Calculated properties

dissociative electron capture by gaseous FNO to give NF⁻ and atomic oxygen
functional: r²SCAN-D4//ωB97X-D3(BJ)
remark: not checked against measurements
thermochemical threshold energy at 0 K: 5.65 eV

gas-phase dissociative ionization e⁻ + GeH2(NMe3) → GeH2⁺ (as loosely held pieces) + NMe3 + 2 e⁻
functional: ωB97M-V//ωB97X-D3(BJ)
remark: not checked against measurements
thermochemical threshold energy at 0 K: 9.89 eV

gas-phase ion-pair formation e⁻ + BHEt2 → BEt2⁺ + H⁻ + e⁻
functional: B2GP-PLYP-D3(BJ)//ωB97X-D3(BJ)
remark: not checked against measurements
thermochemical threshold energy at 0 K: 9.66 eV

the gas-phase dissociative electron attachment e⁻ + GeCl(NH2) → Ge(NH2)⁻ + Cl
functional: r²SCAN-D4//ωB97X-D3(BJ)
remark: not checked against measurements
thermochemical threshold energy at 0 K: 3.86 eV